DFT results

- Li2InI3 (C2/m): r2SCAN+rVV10 electric field gradient Vzz at In -3.22 ×10²¹ V/m², indium electric field gradient (EFG) asymmetry parameter 0.57, magnitude of e²qQ/h at the In site 60.1 MHz, highest ν_NQR(In) 9.74 MHz
- TcAg2O2F4 (C2/m, monoclinic): r²SCAN first-neighbor distance r(Tc–O) 1.77 angstrom, first-neighbor distance r(Tc–F) 1.95 angstrom, first-neighbor distance r(Ag–O) 2.29 angstrom